Calculated properties

beta-Sn [I4$_{1}$/amd] (-0.5% [001] uniaxial strain) was studied in r2SCAN-L, where its density of states within about 0.2 eV of the Fermi level equals 0.484 states/eV per atom, its mean Fermi velocity equals 12.27 10⁵ m/s, its energy relative to the unstrained cell equals -0.164 meV/atom and its uniaxial stress, positive in tension equals -0.237 GPa.